Relaxed structures from a DFT study of these cases:
- a 2-atom Re cluster on bare Ge(100), with buckled dimers (p(2×2))
- a single Re adatom on bare Ge(100), with buckled dimers (p(2×2))
- a 3-atom Re cluster on bare Ge(100), with buckled dimers (p(2×2))

They can include metastable forms and reference structures, such as a clean host or a free molecule. Learned potentials proposed many of the starting structures, and made any amorphous part.

A slab (Ge56H16Re3, net moment 1 μB), relaxed in r2SCAN+rVV10 with the first 32 atoms held:
75
Lattice="11.3135 0 0 0 11.3135 0 0 0 28.2" pbc="T T F"
H 3.683 0.842 2.007
H 9.322 0.855 2
H 4.815 1.974 2.007
H 10.459 1.992 2
H 0.855 3.665 2
H 6.499 3.683 2.007
H 1.992 4.802 2
H 7.63 4.815 2.007
H 3.665 6.512 2
H 9.34 6.499 2.007
H 4.802 7.648 2
H 10.472 7.63 2.007
H 0.842 9.34 2.007
H 6.512 9.322 2
H 1.974 10.472 2.007
H 7.648 10.459 2
Ge 2.828 0 2.938
Ge 8.485 0 2.938
Ge 0 2.828 2.938
Ge 5.657 2.828 2.938
Ge 2.828 5.657 2.938
Ge 8.485 5.657 2.938
Ge 0 8.485 2.938
Ge 5.657 8.485 2.938
Ge 1.414 1.414 4.352
Ge 7.071 1.414 4.352
Ge 4.243 4.242 4.352
Ge 9.899 4.242 4.352
Ge 1.414 7.071 4.352
Ge 7.071 7.071 4.352
Ge 4.243 9.899 4.352
Ge 9.899 9.899 4.352
Ge 8.502 2.801 5.731
Ge 2.884 8.448 5.732
Ge 5.684 11.303 5.747
Ge 2.738 2.975 5.811
Ge 0.016 5.604 5.761
Ge 5.526 5.754 5.803
Ge 8.513 8.493 5.756
Ge 11.299 11.277 5.756
Ge 4.219 1.464 7.028
Ge 7.064 4.3 7.01
Ge 9.995 7.101 7.123
Ge 1.413 9.796 7.075
Ge 9.842 1.336 7.174
Ge 7.122 9.908 7.18
Ge 1.48 4.501 7.435
Ge 4.019 7.037 7.425
Ge 2.884 11.245 8.332
Ge 5.668 2.905 8.412
Ge 8.488 5.664 8.41
Ge 0.019 2.721 8.48
Ge 0.559 7.95 8.466
Ge 5.732 8.509 8.591
Ge 8.478 11.277 8.717
Re 2.34 6.163 9.287
Ge 4.177 4.508 9.607
Ge 1.451 1.232 9.841
Ge 9.809 4.089 9.812
Ge 4.415 10.148 9.883
Ge 6.827 1.382 10.019
Ge 7.189 7.03 10.023
Ge 0.164 5.715 10.435
Ge 2.897 8.35 10.414
Ge 3.33 2.3 10.947
Ge 9.39 10.376 10.916
Ge 0.525 10.534 10.922
Ge 7.833 3.369 11.021
Re 0.367 8.144 10.956
Ge 9.271 7.921 11.14
Ge 6.125 5.2 11.429
Ge 2.315 4.533 11.532
Re 3.978 6.338 11.516
Ge 5.106 0.507 11.661
Ge 2.107 7.379 12.635

A slab (Ge56H16Re3, net moment 1 μB), relaxed in r2SCAN+rVV10 with the first 32 atoms held:
75
Lattice="11.3135 0 0 0 11.3135 0 0 0 28.2" pbc="T T F"
H 3.683 0.842 2.007
H 9.322 0.855 2
H 4.815 1.974 2.007
H 10.459 1.992 2
H 0.855 3.665 2
H 6.499 3.683 2.007
H 1.992 4.802 2
H 7.63 4.815 2.007
H 3.665 6.512 2
H 9.34 6.499 2.007
H 4.802 7.648 2
H 10.472 7.63 2.007
H 0.842 9.34 2.007
H 6.512 9.322 2
H 1.974 10.472 2.007
H 7.648 10.459 2
Ge 2.828 0 2.938
Ge 8.485 0 2.938
Ge 0 2.828 2.938
Ge 5.657 2.828 2.938
Ge 2.828 5.657 2.938
Ge 8.485 5.657 2.938
Ge 0 8.485 2.938
Ge 5.657 8.485 2.938
Ge 1.414 1.414 4.352
Ge 7.071 1.414 4.352
Ge 4.243 4.242 4.352
Ge 9.899 4.242 4.352
Ge 1.414 7.071 4.352
Ge 7.071 7.071 4.352
Ge 4.243 9.899 4.352
Ge 9.899 9.899 4.352
Ge 8.508 2.798 5.726
Ge 5.608 5.707 5.745
Ge 5.696 11.27 5.745
Ge 11.271 0.041 5.769
Ge 2.784 2.855 5.797
Ge 0.039 5.626 5.755
Ge 2.85 8.463 5.801
Ge 8.466 8.524 5.787
Ge 7.061 4.229 7.005
Ge 4.27 1.386 7.077
Ge 9.89 7.027 7.091
Ge 1.381 9.931 7.13
Ge 9.876 1.439 7.246
Ge 1.416 4.291 7.288
Ge 4.249 7.075 7.293
Ge 7.054 9.904 7.267
Ge 5.727 2.798 8.401
Ge 8.492 5.547 8.397
Ge 8.438 0.061 8.707
Ge 11.242 2.891 8.686
Ge 2.711 5.788 8.784
Ge 5.654 8.562 8.775
Ge 3.297 0.116 8.926
Ge 11.015 8.001 9.026
Re 1.412 9.804 9.568
Ge 4.301 4.19 9.799
Ge 7.228 7.011 9.837
Ge 1.23 1.281 10.037
Ge 7.056 1.611 10.104
Ge 9.716 4.273 10.098
Ge 9.936 9.998 10.131
Re 3.87 9.365 10.327
Re 1.911 7.543 10.459
Ge 4.97 0.419 10.902
Ge 3.317 2.227 10.936
Ge 11.125 6.223 10.888
Ge 5.989 5.355 11.191
Ge 9.164 7.863 11.17
Ge 4.122 7.076 11.388
Ge 0.134 11.161 11.689
Ge 7.907 3.418 11.783
Ge 1.776 9.334 12.251
Ge 4.255 9.963 12.697

A slab (Ge56H16Re3), relaxed in PBEsol with the first 32 atoms held:
75
Lattice="11.3135 0 0 0 11.3135 0 0 0 28.2" pbc="T T F"
H 3.683 0.842 2.007
H 9.322 0.855 2
H 4.815 1.974 2.007
H 10.459 1.992 2
H 0.855 3.665 2
H 6.499 3.683 2.007
H 1.992 4.802 2
H 7.63 4.815 2.007
H 3.665 6.512 2
H 9.34 6.499 2.007
H 4.802 7.648 2
H 10.472 7.63 2.007
H 0.842 9.34 2.007
H 6.512 9.322 2
H 1.974 10.472 2.007
H 7.648 10.459 2
Ge 2.828 0 2.938
Ge 8.485 0 2.938
Ge 0 2.828 2.938
Ge 5.657 2.828 2.938
Ge 2.828 5.657 2.938
Ge 8.485 5.657 2.938
Ge 0 8.485 2.938
Ge 5.657 8.485 2.938
Ge 1.414 1.414 4.352
Ge 7.071 1.414 4.352
Ge 4.243 4.242 4.352
Ge 9.899 4.242 4.352
Ge 1.414 7.071 4.352
Ge 7.071 7.071 4.352
Ge 4.243 9.899 4.352
Ge 9.899 9.899 4.352
Ge 8.502 2.801 5.735
Ge 5.704 11.265 5.746
Ge 11.259 0.054 5.77
Ge 2.778 2.862 5.799
Ge 0.037 5.625 5.762
Ge 5.597 5.718 5.755
Ge 2.85 8.467 5.804
Ge 8.46 8.528 5.793
Ge 7.041 4.221 7.025
Ge 4.265 1.382 7.068
Ge 9.88 7.023 7.101
Ge 1.377 9.941 7.13
Ge 9.87 1.442 7.265
Ge 1.415 4.292 7.306
Ge 4.243 7.086 7.321
Ge 7.057 9.907 7.288
Ge 5.713 2.774 8.435
Ge 8.489 5.533 8.418
Ge 8.438 0.064 8.742
Ge 11.242 2.884 8.711
Ge 2.692 5.8 8.811
Ge 5.658 8.576 8.811
Ge 3.316 0.061 8.892
Ge 11.002 7.997 9.045
Re 1.371 9.819 9.553
Ge 4.283 4.191 9.827
Ge 7.234 7.017 9.864
Ge 1.235 1.234 10.031
Ge 9.712 4.264 10.134
Ge 7.052 1.606 10.156
Ge 9.942 9.99 10.187
Re 3.849 9.378 10.302
Re 1.905 7.553 10.452
Ge 3.321 2.186 10.914
Ge 11.158 6.205 10.905
Ge 4.975 0.373 10.951
Ge 5.988 5.351 11.209
Ge 9.184 7.837 11.214
Ge 4.128 7.105 11.39
Ge 0.151 11.153 11.748
Ge 7.88 3.444 11.809
Ge 1.827 9.33 12.243
Ge 4.312 9.894 12.706

A slab (Ge56H16Re3), relaxed in rev-vdW-DF2 with the first 32 atoms held:
75
Lattice="11.3135 0 0 0 11.3135 0 0 0 28.2" pbc="T T F"
H 3.683 0.842 2.007
H 9.322 0.855 2
H 4.815 1.974 2.007
H 10.459 1.992 2
H 0.855 3.665 2
H 6.499 3.683 2.007
H 1.992 4.802 2
H 7.63 4.815 2.007
H 3.665 6.512 2
H 9.34 6.499 2.007
H 4.802 7.648 2
H 10.472 7.63 2.007
H 0.842 9.34 2.007
H 6.512 9.322 2
H 1.974 10.472 2.007
H 7.648 10.459 2
Ge 2.828 0 2.938
Ge 8.485 0 2.938
Ge 0 2.828 2.938
Ge 5.657 2.828 2.938
Ge 2.828 5.657 2.938
Ge 8.485 5.657 2.938
Ge 0 8.485 2.938
Ge 5.657 8.485 2.938
Ge 1.414 1.414 4.352
Ge 7.071 1.414 4.352
Ge 4.243 4.242 4.352
Ge 9.899 4.242 4.352
Ge 1.414 7.071 4.352
Ge 7.071 7.071 4.352
Ge 4.243 9.899 4.352
Ge 9.899 9.899 4.352
Ge 11.276 0.041 5.802
Ge 8.513 2.796 5.768
Ge 2.775 2.868 5.822
Ge 0.03 5.635 5.807
Ge 5.616 5.691 5.763
Ge 2.857 8.457 5.837
Ge 8.462 8.525 5.824
Ge 5.694 11.268 5.78
Ge 4.262 1.401 7.124
Ge 7.062 4.227 7.09
Ge 9.878 7.043 7.194
Ge 1.386 9.933 7.212
Ge 9.886 1.432 7.313
Ge 4.249 7.031 7.338
Ge 7.062 9.914 7.337
Ge 1.413 4.288 7.363
Ge 5.744 2.766 8.513
Ge 8.45 5.574 8.549
Ge 8.466 0.048 8.819
Ge 11.222 2.909 8.798
Ge 5.589 8.572 8.806
Ge 2.77 5.717 8.895
Ge 3.278 0.228 9.055
Ge 11.06 8.025 9.139
Re 1.366 9.917 9.672
Ge 4.325 4.107 9.988
Ge 7.109 7.011 10.041
Ge 1.227 1.316 10.199
Ge 7.086 1.585 10.265
Ge 9.692 4.266 10.265
Re 3.7 9.317 10.294
Ge 9.908 9.979 10.348
Re 2.033 7.525 10.516
Ge 11.128 6.274 11.047
Ge 5.062 0.173 11.062
Ge 3.381 2.114 11.186
Ge 9.105 7.836 11.379
Ge 5.946 5.309 11.456
Ge 0.127 11.175 11.915
Ge 7.9 3.408 12.008
Ge 4.076 7.171 11.986
Ge 1.843 9.299 12.371
Ge 4.385 9.652 12.869
